Simulation summary

Q: What does PBEsol on rescaled r²SCAN geometries give for a free-standing wire, 1.24 nm across and running along [111], of Ta (tantalum) (space group Im-3m, no. 229) (19 atoms/cell) (remark: this method missed its lab check on elements' work functions)?
A: The work function is 4.29 eV.

Task: estimate the DD-RSH-CAM result for a Ti-on-Dy substitution (Ti$_\text{Dy}$) in cubic dysprosium oxide (lattice site of multiplicity 8 and Wyckoff letter a, bonded to 6 O, bond lengths averaging 2.28 Å) (remark: this method missed its lab check on levels).
Answer: ZPL energy for hole capture by the 0 charge state 4.39 eV, reorganization energy for hole capture by the q = 0 defect 1.27 eV, average vibrational quantum for hole capture by a center of charge 0 67 meV, lower limit of the Huang-Rhys parameter for hole capture at q = 0 19.0, classical nonradiative hole-trapping barrier (defect charge 0 before capture) 1.90 eV and peak emission energy E$_{em}$ for hole capture at charge 0 (if radiative) 3.11 eV

Task: estimate the ωB97M-V/C-PCM//B3LYP-D4 result for aqueous-phase scission of the silicon–oxygen bond in Si(OH)$_2$F-OSiH$_3$ (a molecular model for SiO$_2$) by the F⁻ ion (3 additional explicit water molecules, 1 M etchant, associative mechanism) (remark: this method missed its lab check).
Answer: Gibbs free energy of the reactant complex relative to the separated reactants at 25 °C 2.9 kJ mol⁻¹, G(TS1) − G(separated reactants) for Si–F formation at 25 °C 17.1 kJ mol⁻¹, G$_{rel}$ of the intermediate (adduct, 25 °C, separated reactants as reference) -0.9 kJ mol⁻¹, ΔG‡(TS2) with respect to the separated reactants for Si–O bond scission at 25 °C 50.4 kJ mol⁻¹ and free energy of the product complex with respect to the isolated reactants at 25 °C 5.4 kJ mol⁻¹

Q: What does HSE06 give for an O vacancy near the interface between monoclinic HfO$_2$(001) and amorphous SiO$_2$, HfO$_2$ on top (in monoclinic HfO$_2$, 0.8 Å from interface 2, at a 2-Hf coordinated site) (remark: one site in one model; this method missed its lab check)?
A: The isotropic part of the 177Hf hyperfine tensor at the atom with the largest spin, charge state +1 is 418.7 MHz.

Task: estimate the scalar-relativistic r²SCAN result for an isolated pair of neutral Xe and Bi atoms (lowest electronic state found, positive if the Bi end is positive).
Answer: dipole moment at R = 1.5 Å -3.29 D, dipole moment at R = 1.6 Å -3.47 D, dipole moment at R = 1.8 Å -3.61 D, dipole moment at R = 2 Å -3.54 D, dipole moment at R = 2.2 Å -3.36 D and dipole moment at R = 2.4 Å -3.12 D

Task: estimate the r²SCAN result for polar orthorhombic HfO$_2$ (space group 29) with cation-site Mg at 3.12% and compensating O vacancies on 1.56% of the O sublattice (film orientation (001), biaxial strain 0%, one Hf$_{31}$MgO$_{63}$ SQS, switching path: uniform, via Pbcm, oxygen through the cation planes) (remark: not checked against measurements).
Answer: energy barrier for polarization reversal 173.7 meV per formula unit, end-point energy difference of the switching path (final minus initial) at fixed dopant arrangement 0.0 meV per formula unit and switched charge density along c divided by two (P$_s$) 68.0 μC/cm²

Task: estimate the r²SCAN-D4/SMD//B3LYP-D4 result for the aqueous cleavage of the Si-O bond of Si(OH)3-OB(OH)3⁻ (a cluster model of borosilicate glass) by F⁻ (3 additional explicit water molecules, 1 M etchant, associative mechanism) (remark: this method missed its lab check; continuum solvation is poor at so high a charge).
Answer: Gibbs free energy of the reactant complex relative to the separated reactants at 25 °C 9.6 kJ mol⁻¹, G(TS1) − G(separated reactants) for Si–F formation at 25 °C 53.8 kJ mol⁻¹, relative free energy ΔG of the adduct IM1 at 25 °C (separated reactants taken as zero) 48.4 kJ mol⁻¹, relative free energy at 25 °C of the adduct formed as the second intermediate, with the sum of the isolated reactants set to zero 62.7 kJ mol⁻¹, ΔG(TS3, Si–O cleavage) vs. separated reactants at 25 °C 69.1 kJ mol⁻¹ and free energy of the product complex with respect to the isolated reactants at 25 °C 28.0 kJ mol⁻¹

Task: estimate the r²SCAN result for an O atom (of a hydroxyl; neighbours Ga at 1.96 Å (which has 5 O), In at 2.09 Å (6 O); H at 1.008 Å; 1.01 Å from the defect) at interstitial H (charge +1; as a hydroxyl; nearest metals Ga at 2.5 Å, Ga at 2.7 Å, In at 2.7 Å, In at 2.7 Å and Ga at 2.8 Å) in amorphous In-Ga oxide (In:Ga = 1:1) (remark: not checked against measurements; a learned potential made the glass; without the cell's charged background, about 0.2 eV higher per unit of positive charge; with the core hole its sign may differ).
Answer: O 1s XPS binding energy shift (initial-state approximation) referenced to the mean of all O sites in the defect-free film 0.58 eV and defect-induced initial-state shift in the O 1s binding energy of the same atom 1.14 eV

Q: What does transition-state theory on HSE06-D3(BJ)//r²SCAN+rVV10 give for the reaction O-H* + SiMe3(NMe2) → O-SiMe3* + HNMe2 (SiMe3(NMe2) = (dimethylamino)trimethylsilane) on methylated amorphous SiO$_2$ as a model for SiOCH, with 2.8 Si–CH$_3$ nm⁻² and 1.4 OH nm⁻² (supercell area 1.45 nm², p$_{gas}$ = 10 Pa) (remark: r2SCAN+rVV10 missed its lab check on sticking probabilities; one patch of a glass that a learned potential made; the slab may have a lower form)?
A: The base-10 logarithm of the per-site net rate in s⁻¹ at 150 °C, assuming no competing reactions is -0.2, the base-10 logarithm of the per-site net rate in s⁻¹ at 250 °C, assuming no competing reactions is -0.6, the base-10 logarithm of the per-site net rate in s⁻¹ at 350 °C, assuming no competing reactions is -0.8 and the base-10 logarithm of the per-site net rate in s⁻¹ at 450 °C, assuming no competing reactions is -1.0.

Q: What does rev-vdW-DF2 give for single chromium adatom on suspended monolayer TaS$_2$ (1H polytype) without defects (at its landing site) (remark: the spin state depends on the k-mesh)?
A: The m$_{Hirshfeld}$(Cr) is 2.68 μB and the N↑ − N↓ is 2.53 μB.

Q: What does r²SCAN+rVV10 give for a free-standing (112) film of 8 cation layers cut from tetragonal (P42/nmc) ZrO2 (indexed on a 3.6 × 3.6 × 5.2 Å cell, with 3 NH3 taken up on each face per 37 Å² cell) (remark: not checked against measurements; only metastable; rough)?
A: The singlet-to-triplet excitation energy is 4.5 eV.

Q: What does B2GP-PLYP-D3(BJ)//ωB97X-D3(BJ) give for the gas-phase dissociative electron attachment e⁻ + RuCpH(CO)2 → RuH(CO)2⁻ + Cp (remark: not checked against measurements)?
A: The 0 K thermochemical threshold energy is 2.80 eV.